First-principles data

At the PBEsol level, Y$_2$NiSi$_2$ (yttrium nickel silicide) (C2/m) shows a lattice parameter along the a axis of 10.15 Å, a length of lattice vector b of 4.136 Å, a cell length c of 9.949 Å, a ρ$_{calc}$ of 5.285 g/cm^3, a mean distance to the closest neighbouring atom of 2.581 Å and a cell angle beta (conventional cell) of 118.3 deg.
According to r²SCAN, YCu$_4$Ga intermetallic (Cmmm) has a lattice parameter along the a axis of 5.038 Å, a length of lattice vector b of 8.689 Å and a cell length c of 4.107 Å.
According to r2SCAN+D3(BJ), Rh substituting for As (6-fold site) in As2Se3 (C2/m) (1 in 12) has a lattice parameter along the a axis of 13.52 Å, a length of lattice vector b of 3.716 Å, a cell length c of 9.453 Å, a mean distance between the dopant and its 6 nearest neighbours of 2.504 Å and a relative change in volume per atom of -1.909 %.
According to r²SCAN, VCuGa2 (P4/mmm) has a lattice parameter along the a axis of 3.842 Å and a cell length c of 3.614 Å.
Experimentally, FeAl (Pm-3m) has a density of 5.56 g/cm³. According to r²SCAN, FeAl (iron monoaluminide) (Imma) has a lattice parameter along the a axis of 3.134 Å, a length of lattice vector b of 4.011 Å, a cell length c of 8.094 Å, a ρ$_{calc}$ of 5.406 g/cm^3, a mean distance to the closest neighbouring atom of 2.475 Å and a minimum distance between any two atoms of 2.397 Å.
According to r2SCAN+rVV10, a phosphorus-for-arsenic substitution (P$_{\mathrm{As}}$) in Sn$_2$As$_2$Te$_5$ (P$\bar{3}$m1) (7.14% P-doped) (remark: doubtful: the k-mesh, or the interpolation on it, may be too coarse) has a lattice parameter along the a axis of 4.240 Å, a cell length c of 16.81 Å and a relative change in volume per atom of -1.880 %.
According to r²SCAN, a lead-for-bismuth substitution (Pb$_{\mathrm{Bi}}$) in Ti$_4$MoBi intermetallic (C2/m) (1 in every 6 substituted) has a lattice parameter along the a axis of 10.23 Å, a length of lattice vector b of 3.449 Å, a cell length c of 6.360 Å, a mean distance between the dopant and its 14 nearest neighbours of 3.074 Å and a relative change in volume per atom of -0.162 %.
At the PBEsol level, a magnesium-for-nickel substitution (Mg$_{\mathrm{Ni}}$) (site 1 of 2) in SrNi$_4$O$_8$ (strontium nickel oxide) (R$\bar{3}$m) (6.25% Mg-doped) shows a lattice parameter along the a axis of 5.659 Å, a cell length c of 17.60 Å, a mean distance between the dopant and its 6 nearest neighbours of 2.019 Å and a relative change in volume per atom of 0.428 %.
According to PBEsol, an iron-for-cobalt substitution (Fe$_{\mathrm{Co}}$) in LaCo$_2$ intermetallic (Fd$\bar{3}$m) (1 in every 16 substituted) has a lattice parameter along the a axis of 7.162 Å, a mean distance between the dopant and its 6 nearest neighbours of 2.480 Å and a relative change in volume per atom of 0.685 %.
According to r²SCAN, a cadmium-for-zinc substitution (Cd$_{\mathrm{Zn}}$) in Mn$_4$ZnN$_3$ (manganese zinc nitride) (P6$_3$/mmc) (25% Cd-doped) has a lattice parameter along the a axis of 2.954 Å, a cell length c of 23.00 Å, a mean distance between the dopant and its 12 nearest neighbours of 2.934 Å and a relative change in volume per atom of 1.814 %.
At the r2SCAN+D3(BJ) level, Hf$_2$Ta$_2$Se$_7$Te (Pm) shows a lattice parameter along the a axis of 6.311 Å, a length of lattice vector b of 3.645 Å and a cell length c of 12.68 Å.
According to r²SCAN, Al$_4$CN$_2$O (I$\bar{4}$2m) has a lattice parameter along the a axis of 4.391 Å and a cell length c of 8.960 Å.